DFT results

DFT (LDA) run on Cu2O in Pn-3m, +1.6% biaxial strain in the (110) plane finished: calculated smallest direct gap = 0.397 eV; vs observed: unstrained Cu2O (cubic, Pn-3m): band gap 2.17 eV (298 K)
GW (G0W0 from PBE) run on HfTiO4 in P-4m2 finished: calculated smallest direct gap = 4.058 eV